{"compound": "amorphous indium zinc oxide with an atomic In:Zn ratio of 1:3", "system": "O atom (bonded to 4 In; 3.89 Å from the defect) at interstitial H (charge +1; as a hydroxyl; nearest metals Zn at 2.3 Å, Zn at 2.4 Å, In at 2.7 Å, Zn at 2.9 Å and Zn at 3.2 Å)", "method": "r²SCAN", "remark": "such values missed their lab check; a learned potential made the glass; includes a lasting rearrangement of the glass", "¹⁷O quadrupole coupling C_Q (eQV_zz/h) [MHz]": 2.26, "quadrupole asymmetry parameter η": 0.59}
{"compound": "reaction Rh(CH2CHCHCH2)(Cp)* → Rh(Cp)* + CH2CHCHCH2* on Rh(211) precovered with 7.9 O per nm²", "system": "in-plane cell area 1.78 nm²", "method": "r2SCAN+rVV10//rev-vdW-DF2", "remark": "the same calculation in rev-vdW-DF2 missed its lab check on clean surfaces' barriers; the surface itself rearranges; the layer rearranges into a higher form than its reference, and a lower one may exist; only an estimate, as no saddle converged; the slab's lower magnetic state isn't used", "reaction barrier measured from the adsorbed reactant [eV]": 0.35, "TS energy vs. gas-phase reactant [eV]": -1.98}
{"compound": "amorphous indium zinc oxide with an atomic In:Zn ratio of 1:2", "system": "Zn atom (bonded to 5 O; 2.48 Å from the defect) at interstitial H (charge -1; as a hydroxyl; nearest metals Zn at 2.5 Å, In at 2.8 Å, Zn at 2.9 Å, Zn at 3.1 Å and In at 3.1 Å)", "method": "r²SCAN", "remark": "not checked against measurements; a learned potential made the glass; it may ionize in a larger cell; metals trap two of the electrons, and in HSE06 such forms are almost never as stable as charge +1; without the cell's charged background, about 0.2 eV higher per unit of positive charge; with the core hole its sign may differ", "initial-state Zn 1s binding energy relative to the average for zinc in the defect-free film [eV]": -0.46, "Zn 1s BE shift (initial state only, same atom, defective minus pristine) [eV]": 0.10}
{"compound": "InAl3P4", "space_group": "P-43m", "system": "Ba on In's site, an ordered alloy", "method": "r2SCAN with HSE06 band edges", "remark": "the host's gap may be too narrow; this method missed its lab check", "charge-state transition level (1+/0) referenced to the VBM [eV]": 0.66, "charge-state transition level (1+/0) under the CBM [eV]": 1.74, "charge-state transition level (0/1-) referenced to the VBM [eV]": 1.13, "charge-state transition level (0/1-) under the CBM [eV]": 1.28}
{"compound": "amorphous indium zinc oxide with an atomic In:Zn ratio of 5:1", "system": "O atom (bonded to 3 In at 2.04 to 2.14 Å), quenched structure 5, no defects", "method": "r²SCAN", "remark": "such values missed their lab check; a learned potential made the glass", "¹⁷O quadrupole coupling C_Q (eQV_zz/h) [MHz]": 4.46, "quadrupole asymmetry parameter η": 0.23}
{"compound": "sphalerite-type CdTe", "system": "Na-on-Cd substitution adjacent to an Ag-on-Cd substitution (NaCd–AgCd), charge 0, Cs symmetry, local vibrational mode: the highest of 4 found about its light atoms", "method": "RPBE at r2SCAN's lattice", "remark": "may lie within the host's longitudinal optical band", "harmonic frequency calculated in the 64-atom host supercell with one k-point [cm⁻¹]": 171}
{"compound": "amorphous In-Ga oxide (In:Ga = 1:1)", "system": "O atom (bonded to 3 In; 3.95 Å from the defect) at interstitial H (charge +1; as a hydroxyl; nearest metals Ga at 2.4 Å, In at 2.6 Å, In at 2.6 Å, In at 2.7 Å and In at 2.9 Å)", "method": "r²SCAN", "remark": "such values missed their lab check; a learned potential made the glass", "¹⁷O quadrupole coupling C_Q (eQV_zz/h) [MHz]": 6.83, "quadrupole asymmetry parameter η": 0.14}
{"compound": "bare β-Si3N4(10-10)", "system": "surface N atom (bonded to 3 Si; 2.0 Å below the adsorbate-free surface's top heavy atom; N-Si 1.72 to 1.75 Å) beside reacted WF6 (split into F4W (on N) and 2 × F (on Si)), coverage 0.76 per nm²", "method": "PBEsol ΔSCF on r2SCAN+rVV10 geometries", "remark": "its lab check passed, but had no case like this; other products may be lower", "N 1s core-level binding energy (CLBE, from the surface's pre-adsorption vacuum level, aligned to one measured peak) [eV]": 402.89, "N 1s binding energy shift relative to the substrate peak [eV]": -0.77}
{"compound": "corundum (Al2O3)", "system": "interstitial H atom adjacent to a Zr-on-Al substitution (H_i–Zr_Al), charge -2, spin 1, about C3 symmetry, nucleus: O with 3 Al at 1.79 to 1.88 Å and 1 Zr at 2.15 Å, 2.15 Å from the atom with the most spin, mean of 3 alike", "method": "r2SCAN on HSE06 geometries", "electric quadrupole interaction constant eQV_zz/h of O-17 [MHz]": 2.61, "net spin within the atom's Voronoi cell [electrons]": 0.097}
{"compound": "interstitial F in amorphous InGaZnO4", "system": "mean over 3 sites with 3 Zn around the defect's anion, Fermi level at the conduction band minimum, against ½F2", "method": "HSE06", "remark": "a learned potential made the glass; not checked against measurements", "formation energy in charge state -1 [eV]": -3.17}
{"compound": "pristine (101) facet of anatase TiO2", "system": "C atom (bonded to 3 F and C; one of 2 alike) of intact adsorbed hexafluoroacetylacetone (enol), surface coverage 0.86 nm⁻²", "method": "r2SCAN on r2SCAN+rVV10 geometries", "remark": "at best metastable, as a reacted form is lower", "initial-state Bader charge of C (no core hole) [e]": 1.80, "Bader charge on C in the core-hole state, including the charge of the hole [e]": 0.84, "adsorbate Bader electron gain in the core-hole state (overstates charge transfer)": 0.20, "max–min spread in initial-state C 1s chemical shifts among like atoms [eV]": 0.22}
{"compound": "monoclinic HfO2", "space_group": "P2_1/c, No. 14", "system": "In-on-Hf substitution adjacent to a F-on-O substitution (InHf–FO), charge -1, spin 1/2, on the O site with 3 Hf at a mean 2.08 Å, about C1 symmetry, nucleus: O with 2 Hf at 2.01 to 2.02 Å and 1 In at 2.29 Å, 2.29 Å from the atom with the most spin", "method": "PBEsol on HSE06 geometries", "remark": "this charge is never the stable one", "¹⁷O A_iso [MHz]": -33.4, "¹⁷O dipolar hyperfine coupling T (A∥ = a_iso + 2T) [MHz]": -4.66, "electric quadrupole interaction constant eQV_zz/h of O-17 [MHz]": 0.85, "net spin within the atom's Voronoi cell [electrons]": 0.041}